Q: What does r2SCAN give for the (110) surface of C (space group Fd-3m) (3.8 Å film, hydrogen-capped)?
A: The ionization energy is 3.91 eV.

Task: estimate the PBE+D3(BJ) result for a Hf_{Zr} center in orthorhombic Zr2TiSnN4Cl4 (space group Fmm2) (substitution level 1/6) (remark: doubtful).
Answer: substitution energy -0.11 eV

Q: What does LDA give for a sheet of delta-GaSe (space group P63mc) (3 layers)?
A: The electron affinity is 4.34 eV.
In the lab, GaSe (phase not stated) shows an electron affinity of 3.35 eV.

Task: estimate the r2SCAN result for a tetragonal YSc2InN4(100) slab (space group I4/mmm) (11.6 Å thin film).
Answer: electron affinity 2.52 eV